TiV13Co2 [Imma], middle pair
functional: PBEsol
remark: doubtful: the cells may differ in a second way, such as a distortion that only some of them made, so their differences needn't come from the stated change
energy of the pair relative to the two isolated defects: -0.057 eV

trigonal Cd₇MgSe₄Te₄ [P3m1], dopants on mutually distant sites
functional: SCAN+rVV10
remark: doubtful: it includes the strain energy of another functional's geometry
energy of the pair relative to the two isolated defects: -0.263 eV

Ga14Se7Bi2Te12 [P1], middle pair
functional: MACE-MPA-0+D3(BJ) (machine-learned potential)
energy of the pair relative to the two isolated defects: 0.046 eV

triclinic Mg₂Ca₇SN₅ [P1], dopants on mutually distant sites
functional: HSE06
remark: doubtful: the cells may differ in a second way, such as a distortion that only some of them made, so their differences needn't come from the stated change
energy of the pair relative to the two isolated defects: 0.115 eV